Simulation summary

BaAu2ZnIn(100) surface (I-4m2, tetragonal), thickness t = 4.5 Å by vdW-DF3-opt2 (remark: doubtful: it includes the strain energy of another functional's geometry) -> surface energy 0.81 J/m²
CrCo2 (Cmcm), (010) surface, 12.8 Å film by PBEsol -> surface energy 3.47 J/m²
MgCd3S2Se2 (R3m), (11-20) surface, 10.5 Å film by PBEsol -> surface energy 0.40 J/m²
PbTe2(100) surface (I4/mcm, tetragonal), thickness t = 13.8 Å by HSE06 (remark: doubtful: it includes the strain energy of another functional's geometry) -> surface energy 0.25 J/m²
Ba2LuWO6(110) surface (Fm-3m, cubic), thickness t = 11.7 Å by PBEsol -> surface energy 1.28 J/m²
VOF(100) surface (P4_12_12, tetragonal), thickness t = 9.2 Å by r2SCAN+D3(BJ) -> surface energy 1.33 J/m²
Mg5IrPd4(101) surface (P4/mmm, tetragonal), thickness t = 9.3 Å by HSE06 (remark: doubtful: it includes the strain energy of another functional's geometry) -> surface energy 1.69 J/m²
Co3Ni (R-3m), (11-20) surface, 3.7 Å film by r2SCAN+rVV10 (remark: doubtful: it includes the strain energy of another functional's geometry) -> surface energy 2.87 J/m²